1. Mg3ScGaO6 [R3m], +1.5% shear strain between [1-100] and [0001]: GGA-PBE directional harmonic mean hole mass ⟨1/mh*⟩⁻¹ 1.248 mₑ
2. ordered W0.25Mo0.75Te2 [Imm2, no. 44], biaxially strained by -3.6% in the (001) plane, cell otherwise fixed: rev-vdW-DF2 directional harmonic mean hole mass ⟨1/mh*⟩⁻¹ 0.567 mₑ, E_strain 24.98 meV/atom, average in-plane normal stress (+ tensile, − compressive) -4.853 GPa
3. Ca4NSbBr2 [I-4m2], at 1 GPa: optB86b-vdW (remark: doubtful) directional harmonic mean hole mass ⟨1/mh*⟩⁻¹ 0.876 mₑ
4. 3R-indium(II) selenide: PBE+D3(BJ) (remark: doubtful: the gap is so narrow that the bands may be inverted) directional harmonic mean hole mass ⟨1/mh*⟩⁻¹ 0.101 mₑ; vs lab value: hole mass = 0.17 m_e (γ, along c, photoluminescence)